Ca₂LaCu (space group P4mm), point defect Au_Cu, 1 in every 8 substituted; DFT-r2SCAN; substitutional energy: -1.60 eV
Nb₃Te₄ (space group P6₃/m), point defect Mg_Nb, 1 in every 18 substituted; DFT (LDA) (remark: doubtful: it includes the strain energy of another functional's geometry); substitutional energy: 0.48 eV
La₃AgSiSe₇ (space group P6₃), point defect S_Se (site 1 of 3), 1 in every 28 substituted; DFT-r2SCAN; substitutional energy: -0.30 eV
TaNbMo₅P₇ (space group P3m1), point defect Cl_P (site 2 of 7), 1 in every 21 substituted; DFT-HSE06; substitutional energy: 2.83 eV